| compound | symmetry | case | method | remark | result |
|---|---|---|---|---|---|
| PbFCl | P63/mmc | -1% uniaxial strain along [0001] | SCAN | - | hole mass (harmonic mean over directions) 0.852 m_e; energy relative to the unstrained cell 0.357 meV/atom; uniaxial stress, positive in tension -0.372 GPa |
| Ga3AlP3As | Cm | +2% biaxial strain in the (001) plane | PBE+D3 | - | hole mass (harmonic mean over directions) 0.192 m_e; energy relative to the unstrained cell 7.565 meV/atom; mean in-plane stress, positive in tension 2.792 GPa |
| O6 S1 Sr3 | Cmcm, No. 63 | at 2 GPa | DFT-LDA | doubtful | hole mass (harmonic mean over directions) 1.382 m_e |
| Nb1 O4 Y1 | P4̄m2, No. 115 | - | GGA-PBEsol | - | hole mass (harmonic mean over directions) 1.414 m_e |
| LiMn2N2F2 | Cm | +1% biaxial strain in the (001) plane, other dimensions held | GGA-PBE | not the ground state; doubtful: the gap is so narrow that the bands may be inverted | hole mass (harmonic mean over directions) 6.407 m_e |
| In1 N3 P2 | Cm, No. 8 | - | GGA-PBE | - | hole mass (harmonic mean over directions) 0.643 m_e; shear modulus (Hill average) 38.16 GPa; Young's modulus (Hill average) 101.4 GPa |
| S5 Se1 Zn6 | P3m1, No. 156 | +1.5% biaxial strain in (0001), no Poisson relaxation | GGA-PBEsol | - | hole mass (harmonic mean over directions) 0.404 m_e; energy relative to the unstrained cell 4.416 meV/atom; mean in-plane stress, positive in tension 2.830 GPa |
| Hf1 O6 Pb2 Sn1 | P4mm, No. 99 | - | GGA-PBE | - | hole mass (harmonic mean over directions) 0.727 m_e |
| Mg1 O6 Si2 Zn1 | Cm, No. 8 | constrained to the MgZnGe₂O₆ lattice | r²SCAN | doubtful | hole mass (harmonic mean over directions) 6.840 m_e |
| Hf1 O1 S3 Sn1 | Cm, No. 8 | +3.6% uniaxial deformation along [010] | r²SCAN | - | hole mass (harmonic mean over directions) 1.231 m_e; energy relative to the unstrained cell 10.82 meV/atom; uniaxial stress, positive in tension 4.579 GPa |
| demicheleite-(Cl) (BiSCl) | Pnma, No. 62 | at 3 GPa | DFT-LDA | - | hole mass (harmonic mean over directions) 0.598 m_e |
| Bi3InS3Se3 | R3m | -1% biaxial strain in the (001) plane | DFT-LDA | - | hole mass (harmonic mean over directions) 0.576 m_e |
| YAl7N8 | Cmmm | - | GLLB-SC | - | hole mass (harmonic mean over directions) 0.624 m_e |
| paraelectric LiNbO₃ | - | +1% uniaxial deformation along [11̄00] | optB88-vdW | doubtful | hole mass (harmonic mean over directions) 1.804 m_e |
| LuBiAl2O6 | R3 | -1.2% biaxial strain in the (0001) plane | GGA-PBE | - | hole mass (harmonic mean over directions) 1.647 m_e; energy relative to the unstrained cell 4.525 meV/atom; mean in-plane stress, positive in tension -5.302 GPa |
| thortveitite-type In₂Ge₂O₇ | C2/m, No. 12 | at 3 GPa | PBE+D3 | doubtful | hole mass (harmonic mean over directions) 1.255 m_e |
| Ba2 O6 Ti1 Zr1 | Fm3̄m, No. 225 | at 10 GPa | GGA-PBE | doubtful | hole mass (harmonic mean over directions) 1.204 m_e |
| Hf1 O3 Zn1 | Cm, No. 8 | - | DFT-LDA | doubtful | hole mass (harmonic mean over directions) 1.157 m_e |
| Hf1 La1 N1 O2 | Imma, No. 74 | - | PW91 | - | hole mass (harmonic mean over directions) 0.500 m_e |
| alpha-PbO | P4/nmm | +2.25% biaxial strain in the (001) plane, other dimensions held | DFT-LDA | doubtful | hole mass (harmonic mean over directions) 1.511 m_e |
| P2 Pd1 | C2/c, No. 15 | biaxial ε∥ = +1.5%, (001) plane | GGA-PBEsol | doubtful: the gap is so narrow that the bands may be inverted | hole mass (harmonic mean over directions) 0.758 m_e |
| Ge1 O6 Si2 | C222, No. 21 | - | DFT-LDA | doubtful | hole mass (harmonic mean over directions) 2.970 m_e |
| α-Si₃N₄ | P31c, No. 159 | - | PBE+D3(BJ) | - | hole mass (harmonic mean over directions) 1.440 m_e |
| WSSe | P-3m1 | +2% biaxial strain in the (0001) plane, other dimensions held | GFN1-xTB (tight binding) | - | hole mass (harmonic mean over directions) 0.715 m_e; energy relative to the unstrained cell 9.604 meV/atom; mean in-plane stress, positive in tension 4.132 GPa |
| M'-YTaO4 | P2/c | -2.25% biaxial strain in the (001) plane | GGA-PBE | - | hole mass (harmonic mean over directions) 1.855 m_e; energy relative to the unstrained cell 10.85 meV/atom; mean in-plane stress, positive in tension -6.351 GPa |
| Hf3 O8 Sn1 | P4̄m2, No. 115 | - | GGA-PBEsol | doubtful | hole mass (harmonic mean over directions) 1.673 m_e |
| Al1 Cu2 In1 O4 | Imm2, No. 44 | biaxial ε∥ = -1%, (100) plane | GGA-PBEsol | - | hole mass (harmonic mean over directions) 3.066 m_e; energy relative to the unstrained cell 2.910 meV/atom; mean in-plane stress, positive in tension -3.768 GPa |
| ordered In₀.₂₅Ga₀.₇₅P | R3m, No. 160 | - | GGA-PBE | - | hole mass (harmonic mean over directions) 0.206 m_e |
| Mo1 S1 Se4 Te3 W3 | Pm, No. 6 | - | DFT-LDA | - | hole mass (harmonic mean over directions) 1.130 m_e |
| Ga5 In1 N6 | R3, No. 146 | - | rev-vdW-DF2 | - | hole mass (harmonic mean over directions) 0.329 m_e |
| Mg1 O7 Zn6 | R3m, No. 160 | biaxial ε∥ = +2%, (0001) plane | PBEsol+D3(BJ) | - | hole mass (harmonic mean over directions) 0.550 m_e |
| Mo1 O5 Zr1 | Pm, No. 6 | biaxial ε∥ = -2%, (010) plane | GGA-PBEsol | - | hole mass (harmonic mean over directions) 1.895 m_e; energy relative to the unstrained cell 12.79 meV/atom; mean in-plane stress, positive in tension -7.512 GPa |